formula & case & theory & result \\
\hline
gaseous NF3 & name: nitrogen trifluoride & ωB97X-D3(BJ) & N-F distance (center to ligand) 1.365 Å; F-N-F angle 102 degrees \\
gaseous NFBr⁺ & singlet, cation of: bromofluoronitrogen & ωB97X-D3(BJ) & N-F distance 1.278 Å; N-Br distance 1.737 Å; Br-N-F angle 112 degrees \\